Calculated properties

Q: What does r2SCAN on HSE06 geometries give for Al on Hf's site next to Al on Hf's site in HfO2 (Pca21) (charge -1, spin 1/2, about C1 symmetry, nucleus: O with 1 Al at 1.86 Å and 1 Hf at 2.20 Å, with the most spin) (remark: this charge is never the stable one; the electron may be partly the host's own)?
A: The ¹⁷O quadrupolar coupling constant CQ is -11.0 MHz and the net spin within the atom's Voronoi cell is 0.681 electrons.

Task: estimate the r2SCAN on HSE06 geometries result for Ga on Al's site next to a vacancy of Al in alpha-Al2O3 (R-3c) (charge -2, spin 1/2, about C1 symmetry, nucleus: O with 4 Al at 1.86 to 2.04 Å, 2.48 Å from the atom with the most spin).
Answer: ¹⁷O quadrupolar coupling constant CQ -0.96 MHz and net spin within the atom's Voronoi cell 0.136 electrons

Task: estimate the r2SCAN on HSE06 geometries result for Y_Zr–Va_O in monoclinic ZrO2 (P2_1/c, monoclinic) (charge 0, spin 1/2, on the O site with 3 Zr at a mean 2.09 Å, about C1 symmetry, nucleus: O with 2 Zr at 2.03 to 2.07 Å and 1 Y at 2.24 Å, 3.67 Å from the atom with the most spin).
Answer: ¹⁷O quadrupolar coupling constant CQ 1.32 MHz and net spin within the atom's Voronoi cell 0.028 electrons